HSEsol gives the (100) facet of ZnPt2Rh [I4/mmm, no. 139] (film thickness 3.8 Å) a computed band gap of 0.00 eV.
DFT (PBEsol) gives a neutral vacant N site (site 4 of 7) in Al2Ga6N7P [P3m1, no. 156] (48-atom supercell, elemental reference states) a defect formation energy of 3.70 eV.
DFT (PBEsol) predicts that a thin (001)-oriented layer of ZnSr (roughly 12 Å in thickness, outermost Zn sites occupied by Si) (remark: doubtful: the cells may differ in a second way, such as a distortion that only some of them made, so their differences needn't come from the stated change) has a work function of 2.38 eV.
r2SCAN+D3(BJ)-ATM predicts that MoReS4 [Pm] (remark: doubtful: the gap is so narrow that the bands may be inverted) has a hole mass (harmonic mean over directions) of 0.928 m_e.
DFT (PBEsol) gives a neutral Co-on-Sb antisite defect in CoSb2O6 [P-31m, no. 162] (27-atom host supercell) (remark: not the ground state) a computed gap between filled and empty levels of 0.000 eV.
DFT (r2SCAN) gives a (10-10) film of MgScCu2 (about 11 Å thick (on the ordered crystal's own axes), with Pd for the outermost Cu) a work function of 3.71 eV.
hybrid DFT (HSE06) gives the (100) surface of orthorhombic LaTiO3 [Pnma] (8.4 Å film) a work function of 2.83 eV.
BLYP gives HfTiZr4Ga4 [P4/m] (remark: doubtful: it includes the strain energy of another functional's geometry) an energy of mixing from HfZr2Ga2 and TiZr2Ga2 in the P4/mbm structure of 3.921 meV/atom.
r2SCAN+D3(BJ) gives a neutral Zr-on-Ca antisite defect in ZrCa6Se8 [Fm-3m, no. 225] (30-atom supercell, elemental reference states) (remark: doubtful: it includes the strain energy of another functional's geometry) a defect formation energy of 2.74 eV.
DFT (r2SCAN) predicts that PdV [P4/mmm, no. 123] (remark: without LO-TO splitting) has a top optical phonon of 242 cm⁻¹.
HISS+SOC predicts that the (11-20) facet of PdSrSb [P-6m2, no. 187] (film thickness 11.3 Å) (remark: doubtful: it includes the strain energy of another functional's geometry) has a surface energy of 0.90 J/m².
hybrid DFT (HSE06) gives a neutral vacant O site in cubic Mn7CaO12 (40-atom supercell, elemental reference states) (remark: not the ground state; doubtful: it includes the strain energy of another functional's geometry) a defect formation energy of 3.12 eV.
DFT (PBEsol) predicts that the (110) facet of L21 InAu2Y (film thickness 9.7 Å) has a density of states within about 0.2 eV of the Fermi level of 0.552 states/eV per atom.
hybrid DFT (HSE06) gives N on the C site (next to 3 Cr and 3 Hf) in Al2CrHf3C2 [P3m1, no. 156] (1 out of 8) a net spin moment of the cell of 8.865 μB and a largest spin moment on one atom of 2.449 μB.
hybrid DFT (HSE06) predicts that Al7AgCa2 [P4mm, no. 99] has a density of states within about 0.4 eV of the Fermi level of 0.202 states/eV per atom.
r2SCAN+rVV10 gives the (10-11) facet of MnNaCl3 [R-3, no. 148] (film thickness 21.6 Å) a largest spin moment on one atom of 4.582 μB.